First-principles data

formula  space group  case  method  NQCC of ¹¹⁵In [MHz]  spin-up minus spin-down electron count in the atom's Voronoi cell [electrons]
cubic indium oxide  -  nitrogen substitutional on oxygen next to a nitrogen substitutional on oxygen, charge +1, spin 1/2, about C2 symmetry, nucleus: In with 4 O at 2.12 to 2.16 Å and 2 N at 2.22 Å, 2.22 Å from the atom with the most spin  DD-PBE0 on HSE06 geometries  -87.1  0.017
monoclinic IGZO (InGaZnO4)  P2/m  zinc-on-indium antisite, Ga and Zn ordered in rows, charge 0, spin 1/2, on the In site with 6 O at a mean 2.19 Å, about C2h symmetry, nucleus: In with 6 O at 2.16 to 2.23 Å, 2.18 Å from the atom with the most spin, mean of 2 alike  DD-PBE0 on HSE06 geometries  187  -0.004